Computed values

MACE-MPA-0 (machine-learned potential) predicts that CuSrBaO2Te in #123 (superlattice with a 2 + 2 repeat) has a ΔEf of -1.80 eV per atom.